DFT results

Compound	Symmetry	Method	Mixing enthalpy with respect to Pm-3n V3P and Pm-3n V3As [meV/atom]
AsPV6	Pm-3	RPA@r2SCAN	14.24